Simulation summary

When unstrained CaWO4 (tetragonal, I41/a) is measured, the refractive index is 1.92 (anisotropic). With DFT (r2SCAN), we obtain for scheelite CaWO$_4$ (+2.25% [110]/[001] shear strain) an optical absorption threshold at 10 per micron of 4.919 eV, a power reflection coefficient at 589 nm of 12.92 %, a real part of the complex refractive index at 589 nm of 2.122, an imaginary refractive index (589 nm) of 0.000, a real part of the complex refractive index at 193 nm of 2.044 and an imaginary refractive index (193 nm) of 0.784.
With r2SCANh, we obtain for Ca4HfPtO8 [P2/m] (-4.5% biaxial strain in the (010) plane) an optical absorption threshold at 10 per micron of 4.072 eV, a power reflection coefficient at 589 nm of 13.67 %, a real part of the complex refractive index at 589 nm of 2.173, an imaginary refractive index (589 nm) of 0.002, a real part of the complex refractive index at 193 nm of 2.016 and an imaginary refractive index (193 nm) of 0.893.
Calculations on Rb3SF [Pm-3m] with hybrid DFT (HSE06) yield an optical absorption threshold at 10 per micron of 4.207 eV, a power reflection coefficient at 589 nm of 8.569 %, a real part of the complex refractive index at 589 nm of 1.828, an imaginary refractive index (589 nm) of 0.000, a real part of the complex refractive index at 193 nm of 1.262 and an imaginary refractive index (193 nm) of 1.124.
Calculations on Zr2HfS2Se4 [P3m1] with rev-vdW-DF2 yield an optical absorption threshold at 10 per micron of 1.271 eV, a power reflection coefficient at 589 nm of 44.88 %, a real part of the complex refractive index at 589 nm of 3.277, an imaginary refractive index (589 nm) of 2.342, a real part of the complex refractive index at 193 nm of 1.675 and an imaginary refractive index (193 nm) of 1.796.
With r2SCAN+rVV10, we obtain for C$_3$H$_3$BrO$_2$ [Cmc2$_1$, #36] (at 4 GPa) an optical absorption threshold at 10 per micron of 3.082 eV, a power reflection coefficient at 589 nm of 13.11 %, a real part of the complex refractive index at 589 nm of 2.135, an imaginary refractive index (589 nm) of 0.000, a real part of the complex refractive index at 193 nm of 1.867 and an imaginary refractive index (193 nm) of 0.795.
Calculations on W2MoS2Se2Te2 [P3m1] (-3% biaxial strain in the (0001) plane) with HSE06+D3(BJ) yield an optical absorption threshold at 10 per micron of 1.288 eV, a power reflection coefficient at 589 nm of 36.54 %, a real part of the complex refractive index at 589 nm of 4.004, an imaginary refractive index (589 nm) of 0.445, a real part of the complex refractive index at 193 nm of 2.085 and an imaginary refractive index (193 nm) of 2.372.
With DFT (r2SCAN), we obtain for CsSrBi [P4/nmm, #129] (at 3 GPa) an optical absorption threshold at 10 per micron of 2.234 eV, a power reflection coefficient at 589 nm of 30.01 %, a real part of the complex refractive index at 589 nm of 3.392, an imaginary refractive index (589 nm) of 0.306, a real part of the complex refractive index at 193 nm of 1.149 and an imaginary refractive index (193 nm) of 1.225.
With PBE0, we obtain for Li$_2$InAlSSe$_3$ [P1, #1] an optical absorption threshold at 10 per micron of 4.538 eV, a power reflection coefficient at 589 nm of 14.16 %, a real part of the complex refractive index at 589 nm of 2.207, an imaginary refractive index (589 nm) of 0.000, a real part of the complex refractive index at 193 nm of 2.615 and an imaginary refractive index (193 nm) of 0.987.
Measurements on ZnSiO3 (amorphous) find a refractive index of 1.65 (at 589 nm). With hybrid DFT (HSE06), we obtain for ZnSiO3 [Pnma] an optical absorption threshold at 10 per micron of 7.259 eV, a power reflection coefficient at 589 nm of 8.675 %, a real part of the complex refractive index at 589 nm of 1.835, an imaginary refractive index (589 nm) of 0.000, a real part of the complex refractive index at 193 nm of 2.082 and an imaginary refractive index (193 nm) of 0.007.
Calculations on Cu2MoSe4 [I-42m] (+3.6% shear strain between [100] and [001]) with rev-vdW-DF2 yield an optical absorption threshold at 10 per micron of 1.443 eV, a power reflection coefficient at 589 nm of 40.06 %, a real part of the complex refractive index at 589 nm of 3.782, an imaginary refractive index (589 nm) of 1.540, a real part of the complex refractive index at 193 nm of 2.124 and an imaginary refractive index (193 nm) of 1.444.
With Hartree-Fock, we obtain for Ag$_4$C$_4$N$_4$Te$_3$S [Pm, #6] ((001)-plane biaxial strain: +3%) an optical absorption threshold at 10 per micron of 9.006 eV, a power reflection coefficient at 589 nm of 6.283 %, a real part of the complex refractive index at 589 nm of 1.669, a real part of the complex refractive index at 193 nm of 1.828 and an imaginary refractive index (193 nm) of 0.000.
Calculations on Y$_5$Ga$_3$N$_8$ [C222, #21] with mBJ yield an optical absorption threshold at 10 per micron of 2.978 eV, a power reflection coefficient at 589 nm of 24.15 %, a real part of the complex refractive index at 589 nm of 2.933, an imaginary refractive index (589 nm) of 0.016, a real part of the complex refractive index at 193 nm of 2.527 and an imaginary refractive index (193 nm) of 1.297.
Calculations on InAl$_4$BAs$_6$ [Cm, #8] with hybrid DFT (HSE06) yield an optical absorption threshold at 10 per micron of 2.862 eV, a power reflection coefficient at 589 nm of 28.54 %, a real part of the complex refractive index at 589 nm of 3.292, an imaginary refractive index (589 nm) of 0.083, a real part of the complex refractive index at 193 nm of 1.766 and an imaginary refractive index (193 nm) of 3.006.
When unstrained SiO2 (quartz) is measured, the refractive index is 1.544 (at 589 nm, single tabulated index). With hybrid DFT (HSE06), we obtain for SiO2 [P6322] (-0.8% uniaxial strain along [11-20]) an optical absorption threshold at 10 per micron of 9.687 eV, a power reflection coefficient at 589 nm of 2.834 %, a real part of the complex refractive index at 589 nm of 1.405, an imaginary refractive index (589 nm) of 0.000, a real part of the complex refractive index at 193 nm of 1.479 and an imaginary refractive index (193 nm) of 0.000.
With DFT (r2SCAN), we obtain for InAl$_3$BP$_5$ [R3m, #160] (keeping the InAl$_3$BAs$_5$ lattice) an optical absorption threshold at 10 per micron of 2.538 eV, a power reflection coefficient at 589 nm of 30.32 %, a real part of the complex refractive index at 589 nm of 3.445, an imaginary refractive index (589 nm) of 0.139, a real part of the complex refractive index at 193 nm of 1.416 and an imaginary refractive index (193 nm) of 2.642.
Calculations on Cu$_2$BiSbS$_2$Cl$_4$ [Amm2, #38] with r2SCAN+D3(BJ) yield an optical absorption threshold at 10 per micron of 1.790 eV, a power reflection coefficient at 589 nm of 28.82 %, a real part of the complex refractive index at 589 nm of 3.165, an imaginary refractive index (589 nm) of 0.662, a real part of the complex refractive index at 193 nm of 1.642 and an imaginary refractive index (193 nm) of 2.027.
With TASK, we obtain for PbS$_3$ [P2$_1$/m, #11] (at 1.5 GPa) an optical absorption threshold at 10 per micron of 1.208 eV, a power reflection coefficient at 589 nm of 38.87 %, a real part of the complex refractive index at 589 nm of 3.316, an imaginary refractive index (589 nm) of 1.752, a real part of the complex refractive index at 193 nm of 1.960 and an imaginary refractive index (193 nm) of 1.594.
With hybrid DFT (HSE06), we obtain for SnCd$_2$HgS$_4$ [I$\bar{4}$2m, #121] an optical absorption threshold at 10 per micron of 2.187 eV, a power reflection coefficient at 589 nm of 28.59 %, a real part of the complex refractive index at 589 nm of 3.292, an imaginary refractive index (589 nm) of 0.142, a real part of the complex refractive index at 193 nm of 2.099 and an imaginary refractive index (193 nm) of 1.697.
Calculations on MgB$_2$GeO$_6$ [R$\bar{3}$, #148] (at 8 GPa) with TM yield an optical absorption threshold at 10 per micron of 6.191 eV, a power reflection coefficient at 589 nm of 8.977 %, a real part of the complex refractive index at 589 nm of 1.856, an imaginary refractive index (589 nm) of 0.000, a real part of the complex refractive index at 193 nm of 2.245 and an imaginary refractive index (193 nm) of 0.186.
When unstrained PbO (massicot, Pbcm) is measured, the refractive index is 2.61 (at 589 nm). With DFT (r2SCAN), we obtain for beta-PbO (+2% [010] uniaxial strain) an optical absorption threshold at 10 per micron of 2.982 eV, a power reflection coefficient at 589 nm of 21.50 %, a real part of the complex refractive index at 589 nm of 2.729, an imaginary refractive index (589 nm) of 0.000, a real part of the complex refractive index at 193 nm of 1.908 and an imaginary refractive index (193 nm) of 1.564.
With GW (G0W0 from r2SCAN), we obtain for Cs$_3$SF [Pm$\bar{3}$m, #221] (remark: doubtful: the result may have an error that comes from the set-up or the analysis) an optical absorption threshold at 10 per micron of 4.299 eV, a power reflection coefficient at 589 nm of 8.898 %, a real part of the complex refractive index at 589 nm of 1.850, a real part of the complex refractive index at 193 nm of 1.098 and an imaginary refractive index (193 nm) of 0.605.
With TASK, we obtain for SO$_3$ [P2$_1$/c, #14] an optical absorption threshold at 10 per micron of 8.018 eV, a power reflection coefficient at 589 nm of 5.460 %, a real part of the complex refractive index at 589 nm of 1.610, an imaginary refractive index (589 nm) of 0.000, a real part of the complex refractive index at 193 nm of 1.796 and an imaginary refractive index (193 nm) of 0.000.
With DFT (PBEsol), we obtain for Ba2MgSeO6 [Fm-3m] (+1.2% biaxial strain in the (001) plane) an optical absorption threshold at 10 per micron of 5.442 eV, a power reflection coefficient at 589 nm of 14.66 %, a real part of the complex refractive index at 589 nm of 2.216, an imaginary refractive index (589 nm) of 0.212, a real part of the complex refractive index at 193 nm of 2.465 and an imaginary refractive index (193 nm) of 0.426.
With DFT (r2SCAN), we obtain for Cs$_3$GaF$_6$ [I4/mmm, #139] an optical absorption threshold at 10 per micron of 7.819 eV, a power reflection coefficient at 589 nm of 4.355 %, a real part of the complex refractive index at 589 nm of 1.528, an imaginary refractive index (589 nm) of 0.000, a real part of the complex refractive index at 193 nm of 1.694 and an imaginary refractive index (193 nm) of 0.000.
With M06-HF, we obtain for NaHSe [P4/nmm, #129] an optical absorption threshold at 10 per micron of 8.281 eV, a power reflection coefficient at 589 nm of 5.369 %, a real part of the complex refractive index at 589 nm of 1.603, an imaginary refractive index (589 nm) of 0.000, a real part of the complex refractive index at 193 nm of 1.768 and an imaginary refractive index (193 nm) of 0.000.
Calculations on Ag2HgSnS2Te2 [Aem2] with DFT (r2SCAN) yield an optical absorption threshold at 10 per micron of 1.451 eV, a power reflection coefficient at 589 nm of 27.03 %, a real part of the complex refractive index at 589 nm of 2.810, an imaginary refractive index (589 nm) of 0.942, a real part of the complex refractive index at 193 nm of 1.643 and an imaginary refractive index (193 nm) of 1.827.
With rev-vdW-DF2, we obtain for SrCaP$_4$O$_8$ [Cm, #8] an optical absorption threshold at 10 per micron of 3.513 eV, a power reflection coefficient at 589 nm of 12.58 %, a real part of the complex refractive index at 589 nm of 2.099, an imaginary refractive index (589 nm) of 0.000, a real part of the complex refractive index at 193 nm of 2.049 and an imaginary refractive index (193 nm) of 1.178.
With GW (G0W0 from r2SCAN), we obtain for ordered ZnS$_{0.2}$Te$_{0.8}$ [I$\bar{4}$, #82] an optical absorption threshold at 10 per micron of 3.506 eV, a power reflection coefficient at 589 nm of 22.90 %, a real part of the complex refractive index at 589 nm of 2.836, an imaginary refractive index (589 nm) of 0.000, a real part of the complex refractive index at 193 nm of 2.030 and an imaginary refractive index (193 nm) of 2.374.
With DFT (r2SCAN), we obtain for SrW$_2$Se$_6$ [C2/m, #12] an optical absorption threshold at 10 per micron of 0.972 eV, a power reflection coefficient at 589 nm of 30.00 %, a real part of the complex refractive index at 589 nm of 2.828, an imaginary refractive index (589 nm) of 1.228, a real part of the complex refractive index at 193 nm of 1.709 and an imaginary refractive index (193 nm) of 1.553.
With sX-LDA, we obtain for Sr2SnPtO6 [Fm-3m] an optical absorption threshold at 10 per micron of 3.875 eV, a power reflection coefficient at 589 nm of 14.57 %, a real part of the complex refractive index at 589 nm of 2.235, an imaginary refractive index (589 nm) of 0.003, a real part of the complex refractive index at 193 nm of 2.260 and an imaginary refractive index (193 nm) of 1.166.
Calculations on Ti$_4$Co$_3$IrSb$_4$ [P$\bar{4}$3m, #215] with TASK yield an optical absorption threshold at 10 per micron of 2.027 eV, a power reflection coefficient at 589 nm of 53.15 %, a real part of the complex refractive index at 589 nm of 6.266, an imaginary refractive index (589 nm) of 0.834, a real part of the complex refractive index at 193 nm of 1.924 and an imaginary refractive index (193 nm) of 2.185.
Calculations on BaZn2As2 [P-3m1] (-1% biaxial strain in the (0001) plane) with hybrid DFT (HSE06) yield an optical absorption threshold at 10 per micron of 1.903 eV, a power reflection coefficient at 589 nm of 40.43 %, a real part of the complex refractive index at 589 nm of 4.260, an imaginary refractive index (589 nm) of 0.968, a real part of the complex refractive index at 193 nm of 1.372 and an imaginary refractive index (193 nm) of 2.439.